Simulation summary

formula & space group & case & method & remark & result \\
\hline
gaseous n-C3F7I & - & name: heptafluoro-1-iodopropane & G0W0@ωB97X-D3(BJ)//ωB97X-D3(BJ) & not checked against measurements & vertical ionization energy from occupied level 18 (counted from the HOMO, degenerate levels as one) 39.0 eV; vertical ionization energy from occupied level 20 (counted from the HOMO, degenerate levels as one) 40.6 eV \\
amorphous In-Zn oxide (In:Zn = 1:3) & - & O atom (bonded to 1 In and 3 Zn; 3.11 Å from the defect) at interstitial H (charge +1; as a hydroxyl; nearest metals Zn at 2.4 Å, Zn at 2.4 Å, Zn at 2.6 Å, Zn at 2.6 Å and In at 2.6 Å) & LAK on r2SCAN geometries & such values missed their lab check; a learned potential made the glass & ¹⁷O quadrupole coupling constant (C_Q) -1.67 MHz \\
TiN & Fm-3m & ordered alloy with P on 1 of 8 N sites, neutral Ti8N7P cell of symmetry Fm-3m, in tension along [100], other stresses relaxed & PBEsol & - & tensile Cauchy stress σ at a strain of 15% 31.9 GPa; tensile Cauchy stress σ at a strain of 17.5% 31.6 GPa; tensile Cauchy stress σ at a strain of 20% 31.0 GPa \\
a-InGaO (In:Ga = 1:1) & - & In atom (bonded to 5 O at 2.04 to 2.36 Å), defect-free, quenched sample 6 & r2SCAN with semicore states & such values missed their lab check, which had only other elements; a learned potential made the glass; the sign means little, as η is near 1 & ¹¹⁵In C_Q 275 MHz \\
zincblende GaSb & - & antimony monovacancy (V$_\text{Sb}$), net spin 0 μB at charge +1 and 1 μB at charge 0 & HSE06 & one charge is never the lowest (negative U) & total mass-weighted distortion ΔQ (+1/0) 6.90 amu^½ Å; maximum ionic displacement between the +1 and 0 charge states 0.73 angstrom \\
calcium and niobium co-doped GaN, rocksalt phase, at 25% and 12.5% of the cation sites, respectively & - & stress-free, one quasi-random Ga30Ca12Nb6N48 cell & LDA & the same calculation in r2SCAN+rVV10 missed its lab check & energy above the wurtzite phase 245.8 meV per formula unit \\
4H-SiC & P63mc & Sc on Si's site next to a vacancy of Si, on the hexagonal site of Si and the quasi-cubic site of Si, net spin 3 μB at charge -2 and 2 μB at charge -3 & r2SCAN & the same atoms are lower as another defect; the spin is unsure; the pair isn't bound at some charges; such values missed their lab check & photoluminescence linewidth at 0 K for recombination of a valence-band hole with the defect in charge state -3 0.31 eV \\
As-on-Ga substitution close to the Al$_{2}$O$_{3}$/In$_{0.5}$Ga$_{0.5}$As(001) interface, In$_{0.5}$Ga$_{0.5}$As cation-terminated & - & 0.6 Å into the In0.5Ga0.5As from interface 1, the upper cation-terminated (001) face of In0.5Ga0.5As against Al2O3, at a site bonded to 2 As + 2 O & HSE06 & one site in one model & total spin moment in charge state -2 0.00 Bohr magnetons; nearest-neighbor distance of the As atom, to O, charge state -2 1.892 angstrom; IAO partial charge on As (charge state -2) 0.26 e \\
SiH2Cl2 adsorbed on Co/Si-terminated CoSi(100) precovered with 3.4 CH2CHCH2 per nm² & - & 1.17 nm² cell & RPBE//rev-vdW-DF2 & the same calculation in rev-vdW-DF2 missed its lab check on clean surfaces; the layer rearranges into a higher form than its reference, and a lower one may exist; an adsorbed state may be short-lived; it may split as it lands & adsorbate binding energy (negative = attractive) 0.72 eV; ΔΔE_ads vs. clean surface (positive = weaker binding) 1.44 eV \\
α-quartz O$_{2}$Si & - & sulfur–carbon complex (S$_\text{O}$–C$_\text{Si}$), charge +1, spin 1/2, about C1 symmetry, nucleus: S with 1 Si at 2.09 Å, part of the defect and with the most spin & r2SCAN on HSE06 geometries & - & C$_{Q}$(³³S) -42.4 MHz; net unpaired spin inside the atomic Voronoi polyhedron 0.866 electrons \\
bare tetragonal SrTiO3(001), SrO-ended & - & ordered monolayer of the phosphonic acid C18H39O3P (R-PO(OH)2 → RPO3H* + H*, R = octadecyl, H* on a surface anion), 4.95 molecules per nm², 3 per cell & BEEF-vdW on rev-vdW-DF2 geometries & not checked against measurements & grafting energy per molecule from the vapour onto the ungrafted surface (favourable when negative) -3.46 eV \\
amorphous Ga$_{2}$O$_{3}$ & - & Ga atom (bonded to 4 O; 3.80 Å from the defect) at an O vacancy holding two H (charge 0; as two H on metals; the missing O was bonded to 3 Ga; nearest metals Ga at 1.6 Å, Ga at 2.0 Å, Ga at 2.1 Å, Ga at 3.0 Å and Ga at 3.6 Å) & r2SCAN & not checked against measurements; a learned potential made the glass; with the core hole its sign may differ & initial-state ΔBE(Ga 1s) vs. the Ga mean in the defect-free film -0.07 eV; initial-state Ga 1s core-level shift (CLS) from the same atom's binding energy in the pristine structure 0.03 eV \\